Computed values

crystal; system; theory; remark; m*e,opt of the undoped host at matched carrier density with jellium compensation [m0]; Drude plasma frequency of the pristine host with the same electron concentration and a uniform compensating background [eV]
Si3Ge (P-4m2) with Te on 0.521% of the Si sites (1.9×10²⁰ cm⁻³); ordered alloy, periodic array of neutral dopants, site beside 2 Si and 2 Ge, at the undoped r2SCAN lattice, site symmetry mm2, no spin-orbit coupling; r2SCAN; "the same calculation in HSE06 missed its lab check; another form is close in energy, and other methods may prefer it; the sampled k-points may miss some valleys"; 0.432; 1.10
InAlP2 (P-4m2) with Si on 6.25% of the In sites (6.8×10²⁰ cm⁻³); ordered alloy, periodic array of neutral dopants, at the undoped r2SCAN lattice, no spin-orbit coupling; HSE06 on r2SCAN geometries; "this method missed its lab check; the sampled k-points may miss some valleys"; 0.415; 1.50